DFT results

When RhCo6Pt (space group No. 123) is calculated with MACE-MPA-0 (machine-learned potential), the V/N is 12.1 Å^3/atom.
We ran GGA-PBEsol on Rh4PdSi2 (space group No. 166) and found that its formation energy from the elements is -0.51 eV/atom.